Sn$_{2}$Co$_{3}$CuS$_{8}$ (space group Imm2); r2SCAN; mean Bader charge (Cu) 0.58 e; mean Bader charge (Co) 0.82 e; mean Bader charge (Sn) 1.67 e; mean Bader charge (S) -0.80 e
Zn$_{5}$AuPt$_{6}$ (space group Immm); r2SCAN; mean Bader charge (Pt) -0.55 e; mean Bader charge (Au) -0.18 e; mean Bader charge (Zn) 0.70 e
GaCo$_{8}$Hf$_{3}$ (space group R3m); r2SCAN; mean Bader charge (Hf) 1.49 e; mean Bader charge (Co) -0.55 e; mean Bader charge (Ga) -0.03 e
In$_{2}$Ag$_{5}$F$_{12}$ (space group C2/m); r2SCAN; mean Bader charge (Ag) 0.87 e; mean Bader charge (In) 2.19 e; mean Bader charge (F) -0.73 e
CaLuCuSe3 (space group Cmcm); r2SCAN; mean Bader charge (Ca) 1.53 e; mean Bader charge (Lu) 1.90 e; mean Bader charge (Cu) 0.27 e; mean Bader charge (Se) -1.24 e
PdNiSc$_{2}$ (space group P4/mmm); r2SCAN; mean Bader charge (Sc) 1.54 e; mean Bader charge (Ni) -1.54 e; mean Bader charge (Pd) -1.54 e
Y5Rh2In4 (space group Pbam); r2SCAN; mean Bader charge (Y) 1.53 e; mean Bader charge (Rh) -1.74 e; mean Bader charge (In) -1.04 e
ScNaFr$_{2}$Cl$_{6}$ (space group Fm$\bar{3}$m); r²SCAN+rVV10; mean Bader charge (Fr) 0.89 e; mean Bader charge (Na) 0.89 e; mean Bader charge (Sc) 2.02 e; mean Bader charge (Cl) -0.78 e
dilithium imide (Li$_{2}$NH) (space group Pnma); r2SCAN; mean Bader charge (Li) 0.86 e; mean Bader charge (N) -1.94 e; mean Bader charge (H) 0.21 e
SnPd$_{4}$La$_{2}$Si$_{3}$ (space group P$\bar{4}$m2); r2SCAN; mean Bader charge (La) 1.61 e; mean Bader charge (Pd) -0.93 e; mean Bader charge (Sn) 0.28 e; mean Bader charge (Si) 0.07 e
Y$_{2}$Ge$_{5}$ (space group Pmmn); r2SCAN; mean Bader charge (Y) 1.63 e; mean Bader charge (Ge) -0.65 e
GdNHBr (space group P6$_{3}$mc); r²SCAN+rVV10; mean Bader charge (Gd) 2.00 e; mean Bader charge (N) -1.62 e; mean Bader charge (H) 0.35 e; mean Bader charge (Br) -0.74 e
Zr6In2N (space group Fm-3m); r2SCAN; mean Bader charge (Zr) 0.85 e; mean Bader charge (In) -1.54 e; mean Bader charge (N) -2.01 e
Pd$_{4}$Ba$_{2}$GeSb$_{3}$ (space group P$\bar{4}$m2); r2SCAN; mean Bader charge (Ba) 1.29 e; mean Bader charge (Pd) -0.59 e; mean Bader charge (Ge) -0.02 e; mean Bader charge (Sb) -0.07 e
MnPdAs (space group Pnma); r2SCAN; mean Bader charge (Mn) 0.97 e; mean Bader charge (Pd) -0.35 e; mean Bader charge (As) -0.62 e
ScBaHS$_{2}$ (space group P4/mmm); r2SCAN; mean Bader charge (Ba) 1.51 e; mean Bader charge (Sc) 1.87 e; mean Bader charge (H) -0.67 e; mean Bader charge (S) -1.36 e
Zn$_{3}$RuSc$_{2}$ (space group R$\bar{3}$m); r2SCAN; mean Bader charge (Sc) 1.49 e; mean Bader charge (Ru) -1.49 e; mean Bader charge (Zn) -0.50 e
AgLaSrSe$_{3}$ (space group Cmcm); r²SCAN+rVV10; mean Bader charge (Ag) 0.10 e; mean Bader charge (Sr) 1.54 e; mean Bader charge (La) 1.82 e; mean Bader charge (Se) -1.15 e
TaFe4Pt (space group F-43m); r2SCAN; mean Bader charge (Ta) 1.30 e; mean Bader charge (Fe) -0.04 e; mean Bader charge (Pt) -1.15 e
NiHf$_{6}$P$_{2}$ (space group P$\bar{6}$2m); r2SCAN; mean Bader charge (Hf) 1.00 e; mean Bader charge (Ni) -2.01 e; mean Bader charge (P) -1.99 e
shandite-type Pb$_{2}$Pd$_{3}$S$_{2}$; r2SCAN; mean Bader charge (Pd) -0.07 e; mean Bader charge (Pb) 0.75 e; mean Bader charge (S) -0.64 e
CuCo$_{8}$Sc$_{3}$ (space group R3m); r2SCAN; mean Bader charge (Sc) 1.50 e; mean Bader charge (Co) -0.54 e; mean Bader charge (Cu) -0.23 e
Sc$_{2}$Sr$_{2}$Ge$_{2}$O (space group I4/mmm); r2SCAN; mean Bader charge (Sr) 1.34 e; mean Bader charge (Sc) 1.61 e; mean Bader charge (Ge) -2.20 e; mean Bader charge (O) -1.50 e
InYTe$_{2}$ (space group R$\bar{3}$m); r²SCAN+rVV10; mean Bader charge (Y) 1.83 e; mean Bader charge (In) 0.57 e; mean Bader charge (Te) -1.20 e